DFT results

amorphous In-Ga-Zn oxide (In:Ga:Zn = 1:4:1), Ga atom (bonded to 4 O at 1.81 to 1.87 Å) (the 3rd highest in coupling of 3 such), defect-free, quenched sample 6 | HSE06 on r²SCAN geometries (remark: such values missed their lab check; a learned potential made the glass) | gallium-71 quadrupolar coupling C_Q -12.9 MHz